Simulation summary

Task: estimate the DFT (r2SCAN) result for BAs in F-43m (in compression along [110], other stresses relaxed).
Answer: compressive Cauchy stress at a compressive strain of 12% 54.0 GPa, compressive Cauchy stress at a compressive strain of 14% 64.8 GPa, compressive Cauchy stress at a compressive strain of 16% 74.4 GPa, compressive Cauchy stress at a compressive strain of 18% 81.0 GPa, compressive Cauchy stress at a compressive strain of 18.5% 80.2 GPa and compressive Cauchy stress at a compressive strain of 20% 79.6 GPa